First-principles data

- pilsenite (Bi4Te3), Ti_Bi (3-fold site), 1-in-16 replacement: r²SCAN+D3(BJ) (remark: doubtful) substitution energy 1.29 eV
- tetragonal IrFe5 (P4/mmm, No. 123): r²SCAN+rVV10 (remark: doubtful: it includes the strain energy of another functional's geometry) energy of formation -0.09 eV per atom